First-principles data

We ran r²SCAN+rVV10 on H2O adsorbed on amorphous SiO2 with 4.1 OH per nm² (coverage 0.69 per nm², intact) (remark: this method missed its lab check; one small patch, and a learned potential made the glass; the surface is metastable, as it has a lower form) and found that its adsorption energy (negative if bound) is -0.78 eV.

We ran r²SCAN+rVV10 on PH3 adsorbate on Si(111) with a complete Si–H termination layer (coverage 0.87 per nm², intact) (remark: not checked against measurements) and found that its adsorption energy (negative if bound) is -0.12 eV.

We ran HSE06-D3//r²SCAN+rVV10 on aniline adsorbed on amorphous Al2O3 with 7.2 OH per nm² (coverage 0.90 per nm², intact) (remark: not checked against measurements; one small patch, and a learned potential made the glass; the surface is metastable, as it has a lower form) and found that its adsorption energy (negative if bound) is -1.51 eV.